{"compound": "ZrTi3Au4", "space_group": "No. 99", "method": "HSEsol", "density of states N(E) averaged over approximately EF ± 0.4 eV [states/eV per atom]": 0.391}
{"compound": "In3Al5N6P2", "space_group": "No. 156", "system": "point defect Mg_{Al} (site 2 of 5), 1 in 15", "method": "rev-vdW-DF2", "density of states N(E) averaged over approximately EF ± 0.4 eV [states/eV per atom]": 0.083}
{"compound": "Cu3BiS4", "space_group": "Pmn21", "system": "Sb substituting for Bi, 1 in 4", "method": "HISS", "density of states N(E) averaged over approximately EF ± 0.4 eV [states/eV per atom]": 0.336}
{"compound": "η-carbide-type Ti3Cu3O", "system": "point defect In_{Cu} (12-fold site), 1 in 12", "method": "LDA", "remark": "doubtful: the average over energy may be far from the value at the Fermi level itself, and can even change the other way", "density of states N(E) averaged over approximately EF ± 0.4 eV [states/eV per atom]": 0.898}